Simulation summary

low-density non-crystalline InGaZnO4 (mass density 5.24 g/cm³), Ga atom (neighbours O at 1.80, 1.86 and 1.88 Å; H at 1.65 Å; nearest metal Zn at 2.99 Å; 1.65 Å from the defect) at an O vacancy holding one H (charge +1; as H on metal; the missing O was bonded to 2 Ga and 1 Zn; nearest metals Ga at 1.7 Å, Ga at 1.8 Å, Zn at 3.4 Å, Ga at 3.9 Å and In at 3.9 Å) | r²SCAN (remark: not checked against measurements; a learned potential made the glass; without the cell's charged background, about 0.2 eV higher per unit of positive charge; with the core hole its sign may differ) | initial-state Ga 1s core-level shift (CLS) from the mean Ga binding energy in the defect-free film 0.36 eV | Ga 1s binding energy shift in the initial-state approximation, relative to the same atom without the defect 0.76 eV
bare Ru(0001), dicarbonyl(cyclopentadienyl)(ethyl)ruthenium adsorbed on a full inhibitor layer of (dimethylamino)trimethylsilane (bound by SiMe3(NMe2) → SiC5H14N* + ½ H2; 1.9 per nm²), less one molecule per cell,, 1.57 nm² cell | r²SCAN+rVV10 | closest approach of the molecule's C to any surface Ru atom 1.93 Å | precursor Ru height relative to the top of the undisturbed layer (highest heavy atom) -2.1 Å | Bader net charge of the adsorbate -1.06 e
clean monoclinic HfO2(-111) slab, C atom (bonded to 3 H and C; 1.9 Å above the adsorbate-free surface's top heavy atom; one of 2 alike) of intact adsorbed AlEt3, coverage 0.76 per nm² | r²SCAN+rVV10 | shortest C-H bond distance 1.09 Å | maximum bond distance r_max(C–H) 1.10 Å | C–C bond length 1.54 Å
amorphous SiO2 with 4.1 OH per nm², reaction O-H* + Hf(MeCp)2Me2 → O-Hf(MeCp)2Me* + CH4 (Hf(MeCp)2Me2 = dimethylbis(methylcyclopentadienyl)hafnium), 1.45 nm² cell, gas at 10 Pa | transition-state theory on r²SCAN+rVV10 (remark: this method missed its lab check on sticking probabilities; one patch of a glass that a learned potential made; the slab has a lower form) | common logarithm of the net per-site reaction rate in s⁻¹ at 150 °C, competition from other reactions ignored 3.4 | common logarithm of the net per-site reaction rate in s⁻¹ at 250 °C, competition from other reactions ignored 2.4 | common logarithm of the net per-site reaction rate in s⁻¹ at 350 °C, competition from other reactions ignored 1.7 | common logarithm of the net per-site reaction rate in s⁻¹ at 450 °C, competition from other reactions ignored 1.1
Co3 cluster on H-terminated Si(110) (one H per top Si atom), lowest form found, including any reaction with the surface | r²SCAN+rVV10 (remark: it reacts with the surface, and a lower structure may well be missing) | shortest intracluster Co–Co distance 2.57 Å | d_min(H_surf) 1.61 Å | Σm_Hirshfeld over the cluster atoms (spin only) 2.8 Bohr magnetons | cluster–support adhesion energy, E_adh (gas-phase cluster fixed in the adsorbed geometry as reference, positive for binding) 7.59 eV
the gas-phase dissociation NbF → Nb + F | CCSD(T)//ωB97X-D3(BJ) (remark: not checked against measurements) | BDE(0 K) 5.90 eV
SiC (silicon carbide) in F-43m, N_C at the C core of the Lomer edge dislocation, Burgers vector 1/2⟨110⟩, line along ⟨110⟩, glide plane (001), core structure: 5/7 ring, one defect per 12.3 Å of line | HSE06 on r²SCAN geometries (remark: the same calculation in r2SCAN missed its lab check in Si; the crystal between the cell's cores is strongly sheared) | E_b to the dislocation (q = +1, E_b > 0 attractive) 0.98 eV